orthorhombic Sr2PdZn3 (space group Pmm2) was studied in DFT-r2SCAN, where its absorption cross section per particle volume (C_abs/V) for a small sphere immersed in water, 400 to 700 nm equals 30 μm²/μm³ and its absorption cross section per particle volume (C_abs/V) for a small sphere immersed in water, 700 to 1350 nm equals 8.6 μm²/μm³.
FrHF3 (space group P21/c) was studied in DFT-r2SCAN, where its cell volume per atom equals 20.2 A^3/atom.